formula & symmetry & functional & lattice parameter a [angstrom] & unit-cell edge length c [angstrom] & density [g/cm^3] & mean NN distance [angstrom] \\
\hline
HgSnSTe & #123 & GGA-PBEsol & 4.075 & 6.194 & 7.734 & 2.881 \\